First-principles data

r2SCAN+rVV10 run on NbReMo2Se8 (Pmm2, #25) finished: longest distance from Nb to its first shell of neighbours = 2.568 Å
HSEsol run on Ba2MnTeO6 (Fm-3m, #225) (remark: not the ground state) finished: net moment = 0.5 μB/atom